crystal & symmetry & system & functional & remark & mean biaxial stress (tension positive) [GPa] \\
\hline
Ta3VO10 & Pm & +3.6% biaxial strain in the (001) plane & LDA & - & 9.554 \\
Sn$_4$Se$_3$S & Pm$\bar{3}$m & +2.4% biaxial strain in the (111) plane & PBE & - & 1.773 \\
Co$_2$PtPd & Pmmm & +1.5% biaxial strain in the (001) plane & PET-OMat-S (machine-learned potential) & - & 5.095 \\
Ge$_4$Si & Imma & +1.5% biaxial strain in the (001) plane & PBEsol & - & 1.906 \\
Ag$_2$CuSn & P2$_1$/m & +2.4% biaxial strain in the (001) plane, other dimensions held & PBE & - & 3.799 \\
calcite-type ZnCO$_3$ & - & -2% biaxial strain in the (10-10) plane & PBE & doubtful & -3.903 \\
ZnCuRh$_4$O$_8$ & F$\bar{4}$3m & -3.6% biaxial strain in the (111) plane & PBE & doubtful & -7.831 \\
CuSbPCl & P3m1 & -1.5% biaxial strain in the (0001) plane & PBE+D3(BJ) & doubtful & -1.398 \\
ZnSnO$_3$ & R32 & -2.4% biaxial strain in the (0001) plane & PBE & - & -7.751 \\
Lu$_2$Si$_2$O$_7$ & C2/m & +2% biaxial strain in the (001) plane & PBE & - & 4.251 \\
SiO$_2$ & P6$_2$22 & +1% biaxial strain in the (0001) plane, other dimensions held & PBEsol & - & 2.772 \\
Ru$_2$GeSi & P2$_1$ & -3% biaxial strain in the (001) plane, other dimensions held & PBEsol & - & -17.42 \\
SnSi$_5$ & C2/m & +3% biaxial strain in the (100) plane, other dimensions held & LDA & - & 5.392 \\
LuInTa$_2$O$_8$ & P2 & +3% biaxial strain in the (001) plane, other dimensions held & r2SCAN & - & 10.46 \\
tetragonal Sr2HfRuO6 & P4/mmm & -0.8% (100) biaxial strain & PBE & - & -2.578 \\
TiNb$_3$CN$_3$ & P4/mmm & -1% biaxial strain in the (001) plane & r2SCAN & - & -7.283 \\
SnSi2CGe2 & I-4m2 & +1.6% biaxial strain in the (001) plane, other dimensions held & PBEsol & - & 2.566 \\
rhombohedral Sb & R$\bar{3}$m & +2.25% biaxial strain in the (11-20) plane & PBEsol & - & 1.760 \\
NbRuO$_4$ & Cmmm & +1% biaxial strain in the (010) plane & r2SCAN & - & 6.379 \\
Ga$_8$Se$_5$S$_3$ & P3m1 & -4.5% biaxial strain in the (0001) plane & PBE+D3(BJ) & - & -6.445 \\
Sn$_2$GeTe$_3$ & P$\bar{3}$m1 & -1% biaxial strain in the (11-20) plane & PBE & - & -0.955 \\
In$_4$Se$_3$S & Cm & +3% biaxial strain in the (100) plane, other dimensions held & PBE+D3(BJ) & - & 2.286 \\
In2Ga2AlSb5 & Imm2 & -3% biaxial strain in the (001) plane & PBE+D3(BJ) & - & -2.360 \\
CdZn9 & Amm2 & -1.5% biaxial strain in the (001) plane & r2SCAN & - & -0.433 \\
CuSn$_4$ & Ccce & +3% biaxial strain in the (010) plane & r2SCAN+D3(BJ) & - & 1.975 \\
BaPbHf$_2$O$_6$ & P4/mmm & -4.5% biaxial strain in the (001) plane, other dimensions held & PBEsol & - & -26.47 \\
Sr$_2$RuNbO$_6$ & P4/mmm & -3% biaxial strain in the (001) plane & PBE & - & -13.69 \\
Li$_2$ZrMoO$_4$ & P$\bar{6}$m2 & -1.5% biaxial strain in the (0001) plane & PBEsol & doubtful & -5.268 \\
diamond (C) & - & +3.6% biaxial strain in the (001) plane, other dimensions held & PBEsol & - & 37.89 \\
Sc4InN5 & C2/m & +1.6% biaxial strain in the (001) plane & PBE & - & 5.760 \\
CdZnGeO$_4$ & Imma & +1.5% biaxial strain in the (010) plane, other dimensions held & PBEsol & - & 5.184 \\
zincblende CuBr & - & +1% biaxial strain in the (111) plane & PBE & doubtful & 0.683 \\